transition-state theory on optB88-vdW//r2SCAN+rVV10 run on amorphous SiO2 surface bearing 4.1 OH groups per nm², reaction O-[C4H12NSi]* + Ta(NMe2)5 → O-Ta(NMe2)4* + [C4H12NSi]NMe2 (Ta(NMe2)5 = pentakis(dimethylamido)tantalum) at a full inhibitor layer of bis(dimethylamino)dimethylsilane (bound by SiMe2(NMe2)2 + H* → SiC4H12N* + C2H7N; 2.1 per nm²), 1.45 nm² cell, gas at 10 Pa (remark: not checked against measurements; a higher saddle may lie on the way; an unconfirmed saddle; one patch of a glass that a learned potential made; the slab has a lower form; with estimated vibrations) finished: log10 of the net rate per site in s⁻¹ at 150 °C, ignoring competing reactions = -33.8, log10 of the net rate per site in s⁻¹ at 250 °C, ignoring competing reactions = -28.5, log10 of the net rate per site in s⁻¹ at 350 °C, ignoring competing reactions = -24.9
r2SCAN+rVV10//rev-vdW-DF2 run on SiI(CH3)3 adsorbed on Mo(110) (remark: the same calculation in rev-vdW-DF2 missed its lab check) finished: surface binding energy of the adsorbate, E_b (negative if bound) = -1.25 eV, formation energy relative to CH4(g), SiH4(g), HI(g) and H2(g) = -1.46 eV
B2GP-PLYP-D3(BJ)//ωB97X-D3(BJ) run on gaseous P(O)H2, name: dihydridooxophosphorus (remark: not checked against measurements) finished: IP_vert = 9.72 eV, AIE = 8.87 eV, VEA = 1.30 eV, adiabatic EA = 1.76 eV, first VDE of the corresponding monoanion = 2.15 eV
transition-state theory on HSE06-D3(BJ)//r2SCAN+rVV10 run on amorphous HfO2 with 6.7 OH groups per square nanometer, reaction O-H* + ZrCp(NMe2)3 → O-Zr(C5H5)(NMe2)2* + HNMe2 (first ligand exchange), 1.19 nm² cell (remark: r2SCAN+rVV10 missed its lab check on barriers; a barrierless path may exist; one patch of a glass that a learned potential made) finished: log10 of the surface reaction rate constant in s⁻¹, starting from the adsorbed state, at 100 °C = 11.9